Calculated properties

Crystal & Space group & System & Theory & Remark & Formation energy [eV] & experimental value \\
\hline
ordered Mg₀.₅Hg₀.₅Se & Cm, #8 & neutral missing mercury atom, 36-atom supercell under +2% (10-10) biaxial strain ({211} of the parent cubic lattice), pure-element chemical potentials & GGA-PBEsol & - & 2.61 & - \\
Pb₂ScTaO₆ & Amm2, #38 & neutral interstitial scandium, 30-atom supercell, referenced to the pure elements & optB88-vdW & doubtful & 0.91 & - \\
MgZnO2 & P3m1 & neutral Mg-on-Zn antisite (site 1 of 3), 36-atom cell, from the pure elements & GGA-PBE & - & -2.47 & - \\
MgHg3ZnTe5 & Imm2 & neutral Zn-on-Hg antisite (site 3 of 3), 30-atom cell, from the pure elements & GGA-PBEsol & - & -0.49 & - \\
InGa₂AlO₆ & Cm, #8 & neutral missing oxygen atom (next to 1 Ga and 2 In), 30-atom supercell, referenced to the pure elements & GGA-PBE & doubtful: it includes the strain energy of another functional's geometry & 1.50 & - \\
SnSSe & P2₁/m, #11 & neutral missing selenium atom, +1.6% equibiaxial strain in (100) ∥ {0001}_hex, supercell size: 24 atoms, pure elemental reservoirs & SevenNet-0+D3(BJ) (machine-learned potential) & - & 0.93 & - \\
Hf4WC5 & R-3m & neutral Hf vacancy (site 2 of 2), 30-atom cell, from the pure elements & r²SCAN & doubtful: it includes the strain energy of another functional's geometry & 9.45 & - \\
HfZr3O8 & I-42m & neutral Zr interstitial, 24-atom cell, from the pure elements & GGA-PBE & doubtful: it includes the strain energy of another functional's geometry & 3.63 & - \\
Lu₃ScS₄ & Pm-3m, #221 & neutral missing sulfur atom (next to 6 Lu), 32-atom supercell, referenced to the pure elements & GGA-PBE & doubtful & 3.61 & - \\
Ag & Fm-3m & neutral Ag vacancy, 27-atom cell, from the pure elements & GGA-PBEsol & doubtful & 1.07 & Ag (Fm-3m): vacancy formation energy 1.09 eV (near the melting point, equilibrium measurements) \\
Nb₃CP₂ & R32, #155 & neutral interstitial oxygen atom, 24-atom supercell, referenced to the pure elements & MACE-MPA-0 (machine-learned potential) & - & -0.43 & - \\
CsAg₂I₃ & Cmcm, #63 & neutral interstitial cesium, 24-atom supercell, referenced to the pure elements & GGA-PBEsol & - & -0.07 & - \\
BiSb₃Te₆ & Cm, #8 & neutral interstitial antimony, 30-atom supercell, referenced to the pure elements & PBE+D3(BJ) & - & 1.50 & - \\
3C-AlN & - & neutral aluminum antisite on the nitrogen site, Al-rich limit, 32-atom supercell & SevenNet-0 (machine-learned potential) & - & 7.20 & - \\
Nb₄CN₃ & Fmm2, #42 & neutral missing niobium atom (next to 2 C and 4 N), 24-atom supercell, referenced to the pure elements & GGA-PBE & doubtful: it includes the strain energy of another functional's geometry & 3.65 & - \\
Zr₅CN₄ & R-3m, #166 & neutral missing zirconium atom (site 1 of 3), 30-atom supercell, referenced to the pure elements & GGA-PBEsol & - & 3.96 & - \\